Simulation summary

Ni (Fm-3m) by BLYP -> electronic DOS in a window of about ±0.2 eV centered on the Fermi energy 1.679 states/eV per atom, Fermi-surface average of vF 2.779 10⁵ m/s, spin polarisation of the electronic states near the Fermi level -80.43 %, largest on-site spin moment 0.620 Bohr magnetons [lab value: ordered moment = 0.6 μB (fcc, for Ni, 0 K, neutron diffraction)]
Mg4Hf4Cu3AgAu4 (P-43m) by r2SCAN -> ρ_calc 11.37 g/cm3, average nearest-neighbour interatomic distance 2.799 angstrom, unit cell dimension a 6.520 angstrom, average nearest-neighbor distance at the 8-coordinate Au site 2.823 angstrom
tetragonal AlFe₃Ti₂ (P4/mmm), +2% uniaxial strain along [001] by r2SCAN -> mean transverse strain ε_trans -0.435 %
ZnP2 (Pna21), at 5 GPa by HSE06 -> unit cell dimension a 9.123 angstrom, lattice constant b 5.029 angstrom, lattice parameter c 4.912 angstrom, ρ_calc 3.753 g/cm3, average nearest-neighbour interatomic distance 2.199 angstrom, min. P–1NN distance 2.142 angstrom [lab value: ZnP2 (phase not stated) at ambient pressure: density = 3.51 g/cm³]
rhombohedral CoNb₂W (R-3m) by r2SCAN -> magnetic moment 0.35 Bohr magnetons per atom
GdSH (P-6m2) by r2SCAN -> magnetic moment 2.33 Bohr magnetons per atom
fcc Ar (Fm-3m) by TASK -> me* 0.62 m0 [lab value: electron mass = 0.45 m_e (solid, from Wannier series of methyl iodide impurity, impurity absorption spectra)]
monoclinic HfAg₂Rb₂Te₄ (C2/m), +1% biaxial strain in the (001) plane by PBEsol -> energy relative to the unstrained structure 1.140 meV/atom, ⟨σ∥⟩ (tension positive) 0.593 GPa